Computed values

Within r²SCAN+rVV10, rhombohedral Cl6 Cu2 Pt1 (space group R-3, rhombohedral) is found to have an average electron effective mass of 2.10 m₀.
Within r2SCAN, monoclinic caesium ozonide (CsO3) (space group P21/c, monoclinic) is found to have a magnetic moment per atom of 0.00 μB/atom.
Within r2SCAN, monoclinic silver(I) tellurate (Ag2TeO4) (space group C2/m, monoclinic) is found to have a ratio of bulk modulus to shear modulus of 3.62, a longitudinal speed of sound of 4.53 km/s, a vt of 2.04 km/s, a mean sound velocity vm of 2.30 km/s, a Debye temperature θD of 287 K and a minimum lattice thermal conductivity κ_min of 0.85 W/(m·K).
Within r²SCAN shifted to the HSE06 gap, K2B10O14(OH)4·H2O (space group P-1) is found to have a real part of the refractive index for E ∥ a at 589 nm of 1.50, an index of refraction at 4° to the b-axis for a wavelength of 589 nm of 1.52 and an index of refraction at 589 nm almost perpendicular to the ab-plane of 1.56.
Within r2SCAN, monoclinic Li1 Pu2 S4 Sc1 (space group P2/m, monoclinic) is found to have a Sc 3d PDOS per atom integrated over occupied states of 1.7, a Pu 6d PDOS per atom integrated over occupied states of 2.1, a Pu 5f PDOS per atom integrated over occupied states of 5.5, a plutonium 5f band centre (filled states only, Fermi level at zero) of -1.08 eV, a S 3p PDOS per atom integrated over occupied states of 4.6 and a sulfur 3p band centre (filled states only, Fermi level at zero) of -4.40 eV.
Within r2SCAN, hexagonal Cu1 Zn1 Zr1 (space group P-62m, hexagonal) is found to have a volume-specific absorption cross-section σ_abs/V of a small sphere in H₂O (400–700 nm) of 17 μm²/μm³ and a volume-specific absorption cross-section σ_abs/V of a small sphere in H₂O (700–1350 nm) of 4.3 μm²/μm³.
Within HSE06, monoclinic K1 O11 V6 (space group P21, monoclinic) is found to have a theoretical Eg of 1.58 eV.
Within r2SCAN, monoclinic C4 Ir1 La3 (space group C2/m, monoclinic) is found to have a N(EF) including spin-orbit coupling of 0.19 per eV per atom and an atomization energy per atom with SOC of 6.48 eV atom⁻¹.